Simulation summary

- Zr₂Co₅B₄ in Fmmm: r2SCAN meta-GGA Zr 4d orbital occupancy per atom 2.9, normalized first moment of the occupied Zr 4d projected density of states about EF -2.93 eV, Co 3d orbital occupancy per atom 7.8, normalized first moment of the occupied Co 3d projected density of states about EF -2.58 eV, B 2p orbital occupancy per atom 2.6, normalized first moment of the occupied B 2p projected density of states about EF -4.29 eV
- EuMgF₄ in Cmcm: r2SCAN meta-GGA Eu 5d orbital occupancy per atom 0.6, europium 5d band centre (filled states only, valence band top at zero) -8.19 eV, Eu 4f orbital occupancy per atom 7.0, europium 4f band centre (filled states only, valence band top at zero) -0.14 eV, F 2p orbital occupancy per atom 5.7, fluorine 2p band centre (filled states only, valence band top at zero) -7.63 eV
- TiNbMoPd in P4mm: r2SCAN meta-GGA Pd 4d orbital occupancy per atom 9.2, normalized first moment of the occupied Pd 4d projected density of states about EF -3.98 eV
- Cs8HBr4Cl3 in R-3m: r2SCAN+rVV10 Cs 5p orbital occupancy per atom 6.0, cesium 5p band centre (filled states only, valence band top at zero) -8.01 eV, H 1s orbital occupancy per atom 1.6, hydrogen 1s band centre (filled states only, valence band top at zero) -0.03 eV, Br 4p orbital occupancy per atom 5.8, bromine 4p band centre (filled states only, valence band top at zero) -2.01 eV
- Sc₂MnFe₅B₂ in P4/mbm: r2SCAN meta-GGA B 2p orbital occupancy per atom 2.8, normalized first moment of the occupied B 2p projected density of states about EF -3.70 eV
- BiSb₄S₈ in F4̄3m: r2SCAN+rVV10 S 3p orbital occupancy per atom 4.6, normalized first moment of the occupied S 3p projected density of states about EF -2.81 eV
- Ba₃Mn₂RuO₉ in R3m: r2SCAN+U Ba 5p orbital occupancy per atom 5.9, barium 5p band centre (filled states only, valence band top at zero) -12.23 eV, Mn 3d orbital occupancy per atom 4.8, manganese 3d band centre (filled states only, valence band top at zero) -5.24 eV, Ru 4d orbital occupancy per atom 5.8, ruthenium 4d band centre (filled states only, valence band top at zero) -4.10 eV
- Pd₅ZnIn₂ in Pbam: r2SCAN meta-GGA In 5p orbital occupancy per atom 2.0, normalized first moment of the occupied In 5p projected density of states about EF -3.93 eV
- NaZnCrF₆ in P3̄1c: r2SCAN+U Zn 3d orbital occupancy per atom 10, zinc 3d band centre (filled states only, valence band top at zero) -3.87 eV, Cr 3d orbital occupancy per atom 3.9, chromium 3d band centre (filled states only, valence band top at zero) -1.93 eV, F 2p orbital occupancy per atom 5.7, fluorine 2p band centre (filled states only, valence band top at zero) -3.62 eV
- NiPdNbTe₃ in P2₁/m: r2SCAN+rVV10 Ni 3d orbital occupancy per atom 8.9, normalized first moment of the occupied Ni 3d projected density of states about EF -2.12 eV, Pd 4d orbital occupancy per atom 9.3, normalized first moment of the occupied Pd 4d projected density of states about EF -3.17 eV, Nb 4d orbital occupancy per atom 4.3, normalized first moment of the occupied Nb 4d projected density of states about EF -2.69 eV
- olivine-type Tm₂ZnS₄: r2SCAN meta-GGA Tm 5d orbital occupancy per atom 1.7, Zn 3d orbital occupancy per atom 10, zinc 3d band centre (filled states only, valence band top at zero) -5.98 eV, S 3p orbital occupancy per atom 4.9, sulfur 3p band centre (filled states only, valence band top at zero) -1.93 eV
- C₇H₁₀N₂O₆ in P2₁: r2SCAN+rVV10 N 2p orbital occupancy per atom 3.6, nitrogen 2p band centre (filled states only, valence band top at zero) -6.04 eV
- Ag2GeTe3 in Cc: r2SCAN+rVV10 Ag 4d orbital occupancy per atom 9.9, silver 4d band centre (filled states only, valence band top at zero) -4.13 eV, Ge 4s orbital occupancy per atom 1.5, germanium 4s band centre (filled states only, valence band top at zero) -9.61 eV, Ge 4p orbital occupancy per atom 2.4, Te 5s orbital occupancy per atom 1.8
- Mg₄CoIn in Immm: r2SCAN meta-GGA Co 3d orbital occupancy per atom 8.1, normalized first moment of the occupied Co 3d projected density of states about EF -1.86 eV, In 5s orbital occupancy per atom 1.7, normalized first moment of the occupied In 5s projected density of states about EF -5.68 eV, In 5p orbital occupancy per atom 3.7, normalized first moment of the occupied In 5p projected density of states about EF -2.32 eV
- K3CuGe4 in Pmmn: r2SCAN meta-GGA K 3p orbital occupancy per atom 6.0, potassium 3p band centre (filled states only, valence band top at zero) -14.70 eV, Cu 3d orbital occupancy per atom 9.8, copper 3d band centre (filled states only, valence band top at zero) -2.38 eV, Ge 4s orbital occupancy per atom 1.6, germanium 4s band centre (filled states only, valence band top at zero) -7.13 eV
- SmTl3 in Pm-3m: r2SCAN meta-GGA Sm 5d orbital occupancy per atom 2.3, normalized first moment of the occupied Sm 5d projected density of states about EF -2.02 eV, Tl 6s orbital occupancy per atom 1.4, normalized first moment of the occupied Tl 6s projected density of states about EF -6.26 eV, Tl 6p orbital occupancy per atom 1.8, normalized first moment of the occupied Tl 6p projected density of states about EF -2.70 eV
- Ba₃ScUS₆ in R3̄c: r2SCAN+rVV10 Ba 5p orbital occupancy per atom 6.0, barium 5p band centre (filled states only, valence band top at zero) -13.85 eV, Sc 3d orbital occupancy per atom 1.7, U 6d orbital occupancy per atom 2.2, U 5f orbital occupancy per atom 3.1, uranium 5f band centre (filled states only, valence band top at zero) -0.51 eV
- Rb₃NpPu₃S₈ in R3̄m: r2SCAN+rVV10 Pu 5f orbital occupancy per atom 5.3, plutonium 5f band centre (filled states only, valence band top at zero) -0.70 eV, S 3p orbital occupancy per atom 4.7, sulfur 3p band centre (filled states only, valence band top at zero) -2.83 eV
- Hf8MnPd3 in P4/mmm: r2SCAN meta-GGA Hf 5d orbital occupancy per atom 3.0, normalized first moment of the occupied Hf 5d projected density of states about EF -1.81 eV, Mn 3d orbital occupancy per atom 5.5, normalized first moment of the occupied Mn 3d projected density of states about EF -2.91 eV, Pd 4d orbital occupancy per atom 9.2, normalized first moment of the occupied Pd 4d projected density of states about EF -3.94 eV
- DyIrGe in Pnma: r2SCAN meta-GGA Dy 5d orbital occupancy per atom 2.2, normalized first moment of the occupied Dy 5d projected density of states about EF -2.79 eV, Ir 5d orbital occupancy per atom 8.0, normalized first moment of the occupied Ir 5d projected density of states about EF -2.91 eV, Ge 4s orbital occupancy per atom 1.3, normalized first moment of the occupied Ge 4s projected density of states about EF -9.47 eV
- Ag14ZnSn in Amm2: r2SCAN meta-GGA Ag 4d orbital occupancy per atom 9.9, normalized first moment of the occupied Ag 4d projected density of states about EF -4.84 eV, Zn 3d orbital occupancy per atom 10, normalized first moment of the occupied Zn 3d projected density of states about EF -7.72 eV, Sn 5s orbital occupancy per atom 1.7, normalized first moment of the occupied Sn 5s projected density of states about EF -7.66 eV
- La₁₁Zn₄In₉ in Cmmm: r2SCAN meta-GGA In 5s orbital occupancy per atom 1.2, normalized first moment of the occupied In 5s projected density of states about EF -5.41 eV, In 5p orbital occupancy per atom 2.1, normalized first moment of the occupied In 5p projected density of states about EF -1.64 eV
- TaNbZn in Cmme: r2SCAN meta-GGA Ta 5d orbital occupancy per atom 4.0, normalized first moment of the occupied Ta 5d projected density of states about EF -1.74 eV, Nb 4d orbital occupancy per atom 4.5, normalized first moment of the occupied Nb 4d projected density of states about EF -1.83 eV, Zn 3d orbital occupancy per atom 10, normalized first moment of the occupied Zn 3d projected density of states about EF -7.57 eV
- CaLaCu₂Si₂ in P3̄m1: r2SCAN meta-GGA Si 3p orbital occupancy per atom 3.6, normalized first moment of the occupied Si 3p projected density of states about EF -1.98 eV
- RaBe3O4 in P-62c: r2SCAN meta-GGA O 2p orbital occupancy per atom 5.1, oxygen 2p band centre (filled states only, valence band top at zero) -2.50 eV
- C₁₄H₁₄O₇Zn in P2₁: r2SCAN+rVV10 O 2p orbital occupancy per atom 4.8, oxygen 2p band centre (filled states only, valence band top at zero) -4.58 eV
- Y₅Ir₄Si₁₄ in P2₁/c: r2SCAN meta-GGA Y 4d orbital occupancy per atom 2.2, normalized first moment of the occupied Y 4d projected density of states about EF -3.07 eV, Ir 5d orbital occupancy per atom 8.1, normalized first moment of the occupied Ir 5d projected density of states about EF -4.12 eV, Si 3p orbital occupancy per atom 2.8, normalized first moment of the occupied Si 3p projected density of states about EF -4.06 eV
- BaIr₂Sn₂ in P4/nmm: r2SCAN meta-GGA Sn 5p orbital occupancy per atom 2.8, normalized first moment of the occupied Sn 5p projected density of states about EF -3.39 eV
- InSb2Se3 in P-3m1: r2SCAN+rVV10 In 5s orbital occupancy per atom 1.0, normalized first moment of the occupied In 5s projected density of states about EF -6.60 eV, In 5p orbital occupancy per atom 1.6, Sb 5s orbital occupancy per atom 1.9, normalized first moment of the occupied Sb 5s projected density of states about EF -9.16 eV, Sb 5p orbital occupancy per atom 2.8
- ScRuAl in I4mm: r2SCAN meta-GGA Sc 3d orbital occupancy per atom 1.8, normalized first moment of the occupied Sc 3d projected density of states about EF -2.25 eV, Ru 4d orbital occupancy per atom 7.6, normalized first moment of the occupied Ru 4d projected density of states about EF -2.51 eV, Al 3p orbital occupancy per atom 2.2, normalized first moment of the occupied Al 3p projected density of states about EF -3.15 eV
- CoRh₄Ir₄ in I4/mmm: r2SCAN meta-GGA Co 3d orbital occupancy per atom 7.6, normalized first moment of the occupied Co 3d projected density of states about EF -2.65 eV, Rh 4d orbital occupancy per atom 8.2, normalized first moment of the occupied Rh 4d projected density of states about EF -3.19 eV, Ir 5d orbital occupancy per atom 7.8, normalized first moment of the occupied Ir 5d projected density of states about EF -3.85 eV
- Y₂O₂Te (yttrium oxytelluride) in P6₃/mmc: r2SCAN meta-GGA Y 4d orbital occupancy per atom 1.4, yttrium 4d band centre (filled states only, valence band top at zero) -4.51 eV, O 2p orbital occupancy per atom 4.9, oxygen 2p band centre (filled states only, valence band top at zero) -4.70 eV, Te 5s orbital occupancy per atom 1.6, tellurium 5s band centre (filled states only, valence band top at zero) -11.11 eV